Calculated properties

[LAK + Landauer transport] the (31-42) twin boundary in hcp Zr (remark: the same calculation in r2SCAN missed its lab check; may depend on the cell's size): AR = 3.26 fΩ m², average electron reflection coefficient = 60.8 %, Landauer conductance per unit cross-sectional area = 0.1869 ×10¹⁵ S/m²
[PBE0-D3(BJ) on r2SCAN+rVV10 geometries] amorphous SiO2, reaction Si-O + CH3OH → Si-OCH3 + H-O of one molecule with one Si-O bond, at one 1.63 Å bond picked as typical, with the attacked Si bonded to 4 O, and the leaving O to 2 Si at an angle of 126° to the bond (remark: the same calculation in r2SCAN+rVV10 missed its lab check on reaction energies; a learned potential made the glass): reaction energy ΔE referenced to the isolated molecule and the bare glass, negative if favorable = 0.84 eV
[ωB97X-D3(BJ)] gaseous TaH4⁺, singlet, cation of: tantalum tetrahydride: distance between the central Ta atom and a coordinating H atom = 1.728 Å, smallest angle subtended at tantalum by two bonded hydrogen atoms = 109 °, ∠(H–Ta–H)_max = 110 °
[DFT-HSE06] β-CSi, Ge in an interstitial position (Ge(i)), ground-state configuration along the migration path (remark: a rival form or path lies close; not checked against measurements): relaxation volume in charge state 0 = 23.7 Å^3
[r2SCAN with a full core hole] a-In2O3, O atom (of a hydroxyl; neighbours In at 2.14 Å (which has 5 O), In at 2.25 Å (6 O); H at 0.989 Å; 0.99 Å from the defect) at interstitial H (charge +1; as a hydroxyl; nearest metals In at 2.7 Å, In at 2.7 Å, In at 2.8 Å, In at 3.1 Å and In at 3.3 Å), spectral broadening 1 eV, measured ZnO peak used as the energy calibration standard (remark: such values missed their lab check; a learned potential made the glass; includes a lasting rearrangement of the glass): O K-edge absorption onset at a cross section of 0.25 Mb = 532.65 eV, centroid energy of the O K-edge absorption spectrum between 528 and 548 eV = 538.93 eV, O K-edge NEXAFS peak position (1st of 2) = 534.8 eV, O K-edge photoabsorption peak location (no. 2 of 2) = 537.5 eV
[r2SCAN ΔSCF] HfZrO4 (space group Pc), F on O's site next to a vacancy of Zr, polar orthorhombic phase, Hf and Zr in alternate (001) planes, charge -3, on the O site with 2 Zr at 2.04 to 2.16 Å and 1 Hf at 2.13 Å, atom: Hf with 6 O at 2.02 to 2.26 Å and 1 F at 2.11 Å, 2.1 Å from the defect (remark: such values missed their lab check, which had only other elements; the frozen core may make Hf's shifts 10 to 20% too large): Hf 4f core-level binding energy shift from the defect-free crystal = -0.14 eV, initial-state contribution to the Hf 4f core-level shift relative to the perfect crystal = -0.18 eV, ΔEB(Hf 4f) due to final-state effects (vs. the pristine host) = 0.04 eV
[rev-vdW-DF2] solid Pb(Me)4, molecular crystal, space group Pa-3, 8 formula units per primitive cell (remark: the crystal has an imaginary mode): average lead–carbon bond length = 2.263 Å, minimum intermolecular H–H distance = 2.33 Å, shortest intermolecular d(C···H) = 2.92 Å, minimum intermolecular C–C distance = 3.83 Å
[PBEsol ΔSCF on r2SCAN+rVV10 geometries] pristine Ru(0001), C atom (in C9H15Pt; bonded to H, 2 C and Pt, and to Ru of the surface; C-C 1.46 to 1.48 Å, C-Pt 2.42 Å, C-surface Ru 2.24 Å; one of 2 alike) of the adsorbed product of the step Pt(MeCp)Me3 → C9H15Pt* + H* (Pt(MeCp)Me3 dissociates at a C-H bond of the ring's methyl), θ = 0.99 nm⁻² (remark: not checked against measurements; the product may have lower forms): core-level C 1s binding-energy shift (relative to C bonded to H, 2 C and Pt in gaseous Pt(MeCp)Me3, 1.43, 1.43 and 2.33 Å from its heavy neighbours, after adding the adsorbate-free surface's work function) = -0.18 eV
[PBE0-D3(BJ)//ωB97X-D3(BJ)] gaseous Ir(CH3)Cl2 (remark: the singlet is spin-contaminated, so the true gap may be twice this; strong spin-orbit coupling is left out): E(singlet) − E(triplet) = 27.8 kJ/mol
[PBE0-D3(BJ)//ωB97X-D3(BJ)] BH + NH2 dissociation channel of the isolated BH(NH2) molecule (remark: not checked against measurements): BDE at 0 K = 5.34 eV
[PBE0-D3(BJ)//ωB97X-D3(BJ)] gaseous Ir(Me-amd)⁻, doublet, rearranged, anion of: (N,N'-dimethylacetamidinato)iridium: E_elec(S = 3/2) − E_elec(S = 1/2) = 0.11 eV
[LAK on r2SCAN geometries] amorphous InGaZnO4, O atom (bonded to 1 Ga and 3 Zn; 3.71 Å from the defect) at interstitial H (charge +1; as a hydroxyl; nearest metals Zn at 2.3 Å, Ga at 2.5 Å, Zn at 2.6 Å, Ga at 2.7 Å and Zn at 3.4 Å) (remark: such values missed their lab check; a learned potential made the glass): NQCC C_Q for ¹⁷O = -2.29 MHz
[r2SCAN+rVV10//rev-vdW-DF2] SiHOC(CH3)(CHC(CH3)(O)) adsorbed on Co/Si-terminated CoSi(100) (remark: the same calculation in rev-vdW-DF2 missed its lab check; the slab's lower magnetic state isn't used): formation energy relative to CH4(g), H2O(g), SiH4(g) and H2(g) = 3.12 eV
[r2SCAN molecular dynamics] clean (10-10) surface of AlN, recoil ejection of N from the surface, individual trajectory of nitrogen recoiling perpendicularly outward from the very top of the slab, initial kinetic energy 11.28 eV, 3 N–Al bonds to the surface, 0 K, 0.93 nm² cell: force on N at 51.02 fs (positive back toward the surface) = 0.73 eV/Å, force on N at 61.87 fs (positive back toward the surface) = 0.40 eV/Å, force on N at 75.2 fs (positive back toward the surface) = 0.21 eV/Å
[ωB97M-V//ωB97X-D3(BJ)] gas-phase dissociation GaMe2(SiMe3)⁻ → GaMe2⁻ + SiMe3 (remark: not checked against measurements): energy of dissociation at 0 K = 2.16 eV
[DFT-PBEsol] Zn at the Σ3 symmetric tilt boundary with (112) boundary plane and [1-10] tilt axis in fcc Cu, one segregated atom for every 0.63 nm² of boundary (remark: only its sign in r2SCAN was checked against measurements): Rice-Wang change in cleavage work per impurity atom (negative when embrittling), impurity at its minimum-energy site on either cleaved surface = -0.24 eV